## calcite-type InBO3 (space group R-3c)
r2SCAN meta-GGA results
mass density: 5.50 g/cm3
energy above the convex hull of competing phases: -90 meV/atom
E_coh per atom: 5.71 eV atom⁻¹

## barium bismuth oxide (Ba₃Bi₂O₈) (space group R-3m)
r2SCAN meta-GGA results
mass density: 6.59 g/cm3
energy above the convex hull of competing phases: 99 meV/atom
E_coh per atom: 4.49 eV atom⁻¹

## Ho-Mg-Cu compound HoMgCu (space group P-62m)
r2SCAN meta-GGA results
mass density: 6.72 g/cm3
electronic density of states at the Fermi level N(EF): 0.726 per eV per atom

## Zn16O15S (space group Cm)
B3LYP results
mass density: 5.39 g/cm3
energy above the convex hull of competing phases: 25 meV/atom

## Sc4S3 (space group Cmmm)
r2SCAN meta-GGA results
mass density: 3.42 g/cm3
energy above the convex hull of competing phases: 10 meV/atom
E_coh per atom: 5.38 eV atom⁻¹
electronic density of states at the Fermi level N(EF): 0.47 per eV per atom

## titanium telluride (Ti₃Te₂) (space group I4/mmm)
vdW-DF3-opt2 results
mass density: 6.17 g/cm3
energy above the convex hull of competing phases: 81 meV/atom
electronic density of states at the Fermi level N(EF): 0.88 per eV per atom

## ReB₂₆N₂₇ (space group Cm)
r2SCAN+rVV10 results
mass density: 2.93 g/cm3
energy above the convex hull of competing phases: 96 meV/atom
E_coh per atom: 6.85 eV atom⁻¹

## Hf₆ON (space group R-3)
r2SCAN+rVV10 results
mass density: 13.38 g/cm3
energy above the convex hull of competing phases: 0 meV/atom
E_coh per atom: 7.27 eV atom⁻¹
electronic density of states at the Fermi level N(EF): 0.36 per eV per atom

## chromium titanium nitride (CrTi₁₅N₁₆) (space group Im-3m)
DFT (PBEsol) results
mass density: 5.59 g/cm3
energy above the convex hull of competing phases: 18 meV/atom
electronic density of states at the Fermi level N(EF): 0.42 per eV per atom

## hafnium copper silicide (Hf₄CuSi₄) (space group C2/m)
r2SCAN meta-GGA results
mass density: 10.07 g/cm3
energy above the convex hull of competing phases: -9 meV/atom
E_coh per atom: 6.13 eV atom⁻¹
electronic density of states at the Fermi level N(EF): 0.32 per eV per atom

## Mn₆SbO₁₂ (space group R-3)
r2SCAN meta-GGA results
mass density: 5.40 g/cm3
energy above the convex hull of competing phases: 71 meV/atom
E_coh per atom: 4.86 eV atom⁻¹
electronic density of states at the Fermi level N(EF): 0.19 per eV per atom

## InVO₄ (indium vanadate) (space group P-1)
r2SCAN meta-GGA results
mass density: 5.61 g/cm3
energy above the convex hull of competing phases: 54 meV/atom
E_coh per atom: 5.30 eV atom⁻¹
lab value: InVO4 (phase not stated): density = 4.61 g/cm³ (crystalline phase)

## Ca-Zn-Ga compound Ca₂Zn₃Ga₅ (space group Ibam)
r2SCAN+rVV10 results
mass density: 5.58 g/cm3
energy above the convex hull of competing phases: 8 meV/atom
E_coh per atom: 2.88 eV atom⁻¹
electronic density of states at the Fermi level N(EF): 0.26 per eV per atom

## zirconium osmium arsenide (ZrOsAs) (space group Pnma)
r2SCAN meta-GGA results
mass density: 11.88 g/cm3
energy above the convex hull of competing phases: 174 meV/atom
E_coh per atom: 6.27 eV atom⁻¹
electronic density of states at the Fermi level N(EF): 0.54 per eV per atom

## yttrium silver telluride (YAgTe₂) (space group P-42₁m)
r2SCAN meta-GGA results
mass density: 6.27 g/cm3
energy above the convex hull of competing phases: 4 meV/atom
E_coh per atom: 3.98 eV atom⁻¹
lab value: density = 6.45 g/cm³ (tetragonal, AgGdTe2 type, X-ray)

## Li₂SnTeO₆ (space group Pnn2)
r2SCAN+rVV10 results
mass density: 5.48 g/cm3
energy above the convex hull of competing phases: -12 meV/atom
E_coh per atom: 4.44 eV atom⁻¹

## ordered W₀.₁₂₅Mo₀.₈₇₅ (space group R-3m)
r2SCAN meta-GGA results
mass density: 11.33 g/cm3
energy above the convex hull of competing phases: 1 meV/atom
E_coh per atom: 5.92 eV atom⁻¹
electronic density of states at the Fermi level N(EF): 0.49 per eV per atom

## scandium hafnium nitride (Sc₂Hf₂N₃) (space group C2/m)
r2SCAN meta-GGA results
mass density: 8.77 g/cm3
energy above the convex hull of competing phases: 71 meV/atom
E_coh per atom: 6.82 eV atom⁻¹
electronic density of states at the Fermi level N(EF): 0.28 per eV per atom

## Ta-Mn-Al compound Ta₂MnAl₃ (space group R-3m)
r2SCAN+rVV10 results
mass density: 9.11 g/cm3
energy above the convex hull of competing phases: -31 meV/atom
E_coh per atom: 5.59 eV atom⁻¹
electronic density of states at the Fermi level N(EF): 0.50 per eV per atom

## tungsten iridium boride (W₂Ir₃B₅) (space group P-6m2)
r2SCAN meta-GGA results
mass density: 15.23 g/cm3
energy above the convex hull of competing phases: 244 meV/atom
E_coh per atom: 6.96 eV atom⁻¹
electronic density of states at the Fermi level N(EF): 0.54 per eV per atom

## Rb₈Li₈Mg₇RuO₁₆ (space group Cm)
HSEsol results
mass density: 3.84 g/cm3
energy above the convex hull of competing phases: 80 meV/atom

## tau-boride Ni₂₁B₆Sb₂
r2SCAN meta-GGA results
mass density: 8.86 g/cm3
energy above the convex hull of competing phases: -7 meV/atom
E_coh per atom: 5.07 eV atom⁻¹
electronic density of states at the Fermi level N(EF): 0.61 per eV per atom

## TlP (space group F-43m)
r2SCAN meta-GGA results
mass density: 7.08 g/cm3
E_coh per atom: 2.59 eV atom⁻¹
electronic density of states at the Fermi level N(EF): 0.006 per eV per atom

## LaSb3Se6 (space group P21/m)
r2SCAN+rVV10 results
mass density: 5.64 g/cm3
energy above the convex hull of competing phases: 10 meV/atom
E_coh per atom: 3.68 eV atom⁻¹

## lead gallium oxide (PbGa₂O₄) (space group Ama2)
r2SCAN meta-GGA results
mass density: 6.43 g/cm3
energy above the convex hull of competing phases: 1 meV/atom
E_coh per atom: 4.68 eV atom⁻¹

## Zr₁₅O₂₉(TeO₃) (space group P1)
PBE0 results
mass density: 5.87 g/cm3
energy above the convex hull of competing phases: 16 meV/atom

## CaTiAs2 (space group R-3m)
r2SCAN meta-GGA results
mass density: 4.67 g/cm3
energy above the convex hull of competing phases: -10 meV/atom
E_coh per atom: 4.31 eV atom⁻¹
electronic density of states at the Fermi level N(EF): 0.20 per eV per atom

## Ti-Ta-Nb compound TiTa₂Nb₂ (space group I4/mmm)
DFT (PBEsol) results
mass density: 11.41 g/cm3
energy above the convex hull of competing phases: 46 meV/atom
electronic density of states at the Fermi level N(EF): 1.86 per eV per atom

## o-lutetium manganite
r2SCAN+U results
mass density: 8.38 g/cm3
energy above the convex hull of competing phases: 34 meV/atom

## Sc-Ru-Sn compound Sc₅Ru₆Sn (space group Cmmm)
r2SCAN meta-GGA results
mass density: 8.08 g/cm3
energy above the convex hull of competing phases: 7 meV/atom
E_coh per atom: 5.64 eV atom⁻¹
electronic density of states at the Fermi level N(EF): 0.74 per eV per atom

## thorium cobalt germanide (ThCoGe) (space group Pnma)
r2SCAN meta-GGA results
mass density: 10.50 g/cm3
energy above the convex hull of competing phases: 51 meV/atom
E_coh per atom: 5.40 eV atom⁻¹
electronic density of states at the Fermi level N(EF): 0.16 per eV per atom

## ZnAu₂SnTeS₃ (space group Cm)
r2SCAN+rVV10 results
mass density: 6.86 g/cm3
energy above the convex hull of competing phases: 211 meV/atom
E_coh per atom: 3.31 eV atom⁻¹